{"compound": "tetragonal Pu2SOF2", "space_group": "P-4m2", "system": "P-4m2-ordered, unlike-pair fraction 100%", "method": "SevenNet-l3i5 (machine-learned potential)", "configurational energy relative to the ordered P-4m2 structure containing 33% unlike pairs [meV per atom]": -80.08}